DFT results

ordered Hg0.5Cd0.5 in P6/mmm, wavelength: 633, thickness: 10 | r2SCAN meta-GGA | lowest plasma energy Ep over electric-field directions: 6.54 eV | R(633 nm): 65 % | localized surface plasmon resonance quality factor −ε1/ε2 at 633 nm: 0.68 | CIE L*: 90 | CIE a*: -6 | CIE b*: -3
InGa2Se3 in C2/m | HSE06 hybrid DFT | calculated electronic band gap: 1.91 eV